Computed values

cubic NbV<sub>4</sub>Rh (#216) was studied in PET-OMat-S (machine-learned potential), where its G<sub>VRH</sub> equals 60.60 GPa, its E<sub>Hill</sub> equals 163.7 GPa, its elastic stiffness constant C<sub>11</sub> equals 249.5 GPa, its elastic stiffness constant C<sub>12</sub> equals 149.6 GPa, its elastic stiffness constant C<sub>44</sub> equals 68.94 GPa and its ν<sub>H</sub> equals 0.351. Within GAM, trigonal Hg<sub>4</sub>STe<sub>3</sub> (#156) is found to have a G<sub>VRH</sub> of 9.64 GPa, an E<sub>Hill</sub> of 26.01 GPa, an elastic stiffness constant C<sub>11</sub> of 40.17 GPa, an elastic stiffness constant C<sub>12</sub> of 26.45 GPa, an elastic stiffness constant C<sub>13</sub> of 17.34 GPa and an elastic stiffness constant C<sub>33</sub> of 54.73 GPa. HfK2O6Ru (Fm-3m) was studied in MACE-MPA-0 (machine-learned potential), where its G<sub>VRH</sub> equals 82.91 GPa, its E<sub>Hill</sub> equals 210.2 GPa, its elastic stiffness constant C<sub>11</sub> equals 310.4 GPa, its elastic stiffness constant C<sub>12</sub> equals 71.01 GPa, its elastic stiffness constant C<sub>44</sub> equals 64.60 GPa and its ν<sub>H</sub> equals 0.268. rhombohedral Mg<sub>2</sub>Sn<sub>5</sub>S<sub>5</sub>Se<sub>2</sub> (#160) was studied in PET-OMAD-S (machine-learned potential), where its G<sub>VRH</sub> equals 28.29 GPa, its E<sub>Hill</sub> equals 73.27 GPa, its elastic stiffness constant C<sub>11</sub> equals 89.08 GPa, its elastic stiffness constant C<sub>12</sub> equals 34.21 GPa, its elastic stiffness constant C<sub>13</sub> equals 50.08 GPa and its elastic stiffness constant C<sub>33</sub> equals 92.78 GPa. Pt5Cu (P-62m) was studied in MEAM (force field), where its G<sub>VRH</sub> equals 64.05 GPa, its E<sub>Hill</sub> equals 177.2 GPa, its elastic stiffness constant C<sub>11</sub> equals 352.2 GPa, its elastic stiffness constant C<sub>12</sub> equals 216.3 GPa, its elastic stiffness constant C<sub>13</sub> equals 196.7 GPa and its elastic stiffness constant C<sub>33</sub> equals 346.2 GPa. Ag7Al (Fmmm) was studied in GFN1-xTB (tight binding), where its G<sub>VRH</sub> equals 20.86 GPa, its E<sub>Hill</sub> equals 58.54 GPa, its ν<sub>H</sub> equals 0.403, its speed of sound (longitudinal, polycrystalline) equals 3.828 km s⁻¹, its aggregate shear-wave velocity V<sub>S</sub> equals 1.542 km s⁻¹ and its Debye temperature from elastic constants equals 196.6 K. monoclinic BaSrSi<sub>4</sub> (#10) was studied in SevenNet-0 (machine-learned potential), where its G<sub>VRH</sub> equals 12.67 GPa, its E<sub>Hill</sub> equals 35.06 GPa, its ν<sub>H</sub> equals 0.384, its speed of sound (longitudinal, polycrystalline) equals 4.205 km s⁻¹, its aggregate shear-wave velocity V<sub>S</sub> equals 1.827 km s⁻¹ and its Debye temperature from elastic constants equals 211.3 K. cubic LiTiRhPb (#216) (on the lattice of LiZrRhPb) was studied in r2SCAN, where its G<sub>VRH</sub> equals 30.62 GPa, its E<sub>Hill</sub> equals 82.10 GPa, its elastic stiffness constant C<sub>11</sub> equals 117.3 GPa, its elastic stiffness constant C<sub>12</sub> equals 70.03 GPa and its elastic stiffness constant C<sub>44</sub> equals 36.40 GPa.